DFT results

MgZn7Se8 in F-43m, interstitial Si, an ordered alloy by HSE (remark: a lower state may be missing; the guest may have taken a host atom's site; the host's gap may be too narrow; this method missed its lab check) -> (+2/+4) charge transition level above the VBM 0.76 eV, (+2/+4) charge transition level below the CBM 1.73 eV
gaseous AlC10H17N2, the monomer of Al2(C9H14N2)2(Me)2 (C9H14N2 has SMILES CC(C)(C)[N-]Cc1ccc[n-]1), from the crystal with space group P21/c, 4 formula units per primitive cell by rev-vdW-DF2 -> net dipole moment 3.29 D